Computed values

We ran r2SCAN meta-GGA on CaMnS4Si in P21, monoclinic and found that its calculated band-gap energy is 2.43 eV.